{"compound": "InPd2Ti2", "space_group": "P4/mbm, No. 127", "system": "(1 0 0) face, 7.4 Å thick film", "method": "HISS", "theoretical band-gap energy [eV]": 0.00}
{"compound": "CoIr3Si2", "space_group": "Pmc21, No. 26", "system": "(1 1 0) face, 10.4 Å thick film", "method": "HSEsol", "theoretical band-gap energy [eV]": 0.00}
{"compound": "hcp Au", "space_group": "P63/mmc", "system": "(11-20) surface, 7.1 Å film", "method": "HSE03", "theoretical band-gap energy [eV]": 0.00, "measured": "bulk Au (phase not stated): band gap 0 eV (a metal, no gap)"}
{"compound": "Ti2MgC", "space_group": "R-3m, No. 166", "system": "(11-20) face, 9.2 Å thick film", "method": "DFT (r2SCAN)", "theoretical band-gap energy [eV]": 0.00}
{"compound": "Nb6TaZr", "space_group": "Amm2, No. 38", "method": "DFT (PBEsol)", "theoretical band-gap energy [eV]": 0.00}
{"compound": "W5V4Nb", "space_group": "P4/mmm, No. 123", "method": "DFT (r2SCAN)", "theoretical band-gap energy [eV]": 0.00}
{"compound": "InCa3N3", "space_group": "Cmcm, No. 63", "system": "(0 0 1) face, 7.5 Å thick film", "method": "vdW-DF-C09", "theoretical band-gap energy [eV]": 0.47}
{"compound": "Bi3AsSe2", "space_group": "C2/c, No. 15", "method": "HISS", "theoretical band-gap energy [eV]": 0.00}
{"compound": "HgLiRbF6", "space_group": "P312, No. 149", "system": "(11-20) face, 5.4 Å thick film", "method": "HSE12s+SOC", "theoretical band-gap energy [eV]": 1.57}
{"compound": "In4CuPt2", "space_group": "R-3m, No. 166", "system": "(11-20) face, 10.7 Å thick film", "method": "DFT (PBEsol)", "theoretical band-gap energy [eV]": 0.00}
{"compound": "Ag3PO3", "space_group": "R3c", "method": "HSE06@PBE", "theoretical band-gap energy [eV]": 1.95}
{"compound": "ordered Ta0.5Nb0.5Mo", "space_group": "Cmm2, No. 35", "system": "(0 1 0) face, 4.6 Å thick film", "method": "r²SCAN+SOC", "theoretical band-gap energy [eV]": 0.00}
{"compound": "Mn6YGe6", "space_group": "P6/mmm, No. 191", "method": "PBEsol+SOC", "theoretical band-gap energy [eV]": 0.00}
{"compound": "Ga4N3As", "space_group": "Cm, No. 8", "system": "(0 1 0) face, 6.7 Å thick film", "method": "HSEsol", "theoretical band-gap energy [eV]": 1.91}
{"compound": "Cu3AsSe4", "space_group": "Pmn21, No. 31", "method": "DFT (PBEsol)", "theoretical band-gap energy [eV]": 0.00, "measured": "Cu3AsSe4 (I-42m): band gap 0.88 eV (298 K)"}
{"compound": "Sc8As3PSe4", "space_group": "R-3m, No. 166", "method": "hybrid DFT (HSE06)", "theoretical band-gap energy [eV]": 0.00}
{"compound": "MoTa", "space_group": "I4/mmm, No. 139", "method": "BEEF-vdW", "theoretical band-gap energy [eV]": 0.00}
{"compound": "LaH2I", "space_group": "P-3m1, No. 164", "system": "atomically thin sheet, 2L", "method": "HSE06+D3", "theoretical band-gap energy [eV]": 3.01}
{"compound": "Ca2NH (calcium nitride hydride)", "space_group": "Fd-3m, No. 227", "system": "(1 1 0) face, 8.8 Å thick film", "method": "DFT-LDA", "theoretical band-gap energy [eV]": 0.94}
{"compound": "AgPdSrBa", "space_group": "F-43m, No. 216", "system": "(1 1 0) face, 8.1 Å thick film", "method": "hybrid DFT (HSE06)", "theoretical band-gap energy [eV]": 0.00}
{"compound": "Bi4CuAu5", "space_group": "I4, No. 79", "system": "(1 1 0) face, 18.2 Å thick film", "method": "HISS", "theoretical band-gap energy [eV]": 0.00}
{"compound": "FePt2", "space_group": "I4/mmm", "system": "(001) surface, 22.6 Å film", "method": "DFT-LDA", "theoretical band-gap energy [eV]": 0.00}
{"compound": "CoYSb2", "space_group": "P4/nmm, No. 129", "system": "(1 0 0) face, 8.5 Å thick film", "method": "hybrid DFT (HSE06)", "theoretical band-gap energy [eV]": 0.00}
{"compound": "Y2CsBr7", "space_group": "Cmmm, No. 65", "method": "mBEEF", "theoretical band-gap energy [eV]": 3.65}